* Mo3Ge2Si4 in Immm: r2SCAN meta-GGA net magnetic moment 0.00 μB per atom